[r2SCAN] hexagonal SrHgSi (P63/mmc), +1.6% strain applied along the [0001] axis (remark: doubtful: the k-mesh, or the interpolation on it, may be too coarse): a = 4.480 Å, shortest Hg–neighbor distance in the first coordination shell = 2.586 Å, first-shell Hg bond distance (max.) = 2.586 Å, avg. transverse strain ε_T = -0.213 %